Calculated properties

Compound; Space group; Theory; E_f [eV per atom]
Cs₂K₂CdP₂; R-3m, #166; SevenNet-l3i5 (machine-learned potential); -0.4